Simulation summary

Calculations on Ti5Si2Sb [I4/mcm, #140] with DFT (r2SCAN) yield a reflectance (450 nm) of 43 %, a reflectance (550 nm) of 50 %, a reflectance (633 nm) of 48 % and a reflectance (650 nm) of 48 %.

With DFT (r2SCAN), we obtain for Ti2VZn [P4/mmm] a reflectance (450 nm) of 50 %, a reflectance (550 nm) of 48 %, a reflectance (633 nm) of 51 % and a reflectance (650 nm) of 52 %.

With DFT (r2SCAN), we obtain for Zn17Al2 [R-3m] a reflectance (450 nm) of 84 %, a reflectance (550 nm) of 84 %, a reflectance (633 nm) of 83 % and a reflectance (650 nm) of 83 %.

With r2SCAN+rVV10, we obtain for Ge2Se3 [R-3m] a reflectance (450 nm) of 41 %, a reflectance (550 nm) of 40 %, a reflectance (633 nm) of 37 % and a reflectance (650 nm) of 36 %.

With DFT (r2SCAN), we obtain for calcium manganese iron carbide (CaMnFeC2) [I-4m2, #119] a reflectance (450 nm) of 35 %, a reflectance (550 nm) of 35 %, a reflectance (633 nm) of 41 % and a reflectance (650 nm) of 42 %.

Calculations on CsRhIrSb2 [I-4m2] with r2SCAN+rVV10 yield a reflectance (450 nm) of 38 %, a reflectance (550 nm) of 44 %, a reflectance (633 nm) of 42 % and a reflectance (650 nm) of 41 %.

With DFT (r2SCAN), we obtain for the Y-Ni-Rh-Al compound Y2NiRhAl4 [Amm2, #38] a reflectance (450 nm) of 52 %, a reflectance (550 nm) of 52 %, a reflectance (633 nm) of 53 % and a reflectance (650 nm) of 54 %.

Calculations on the Mg-Ag-In compound Mg2Ag5In2 [Amm2, #38] with DFT (r2SCAN) yield a reflectance (450 nm) of 75 %, a reflectance (550 nm) of 70 %, a reflectance (633 nm) of 72 % and a reflectance (650 nm) of 72 %.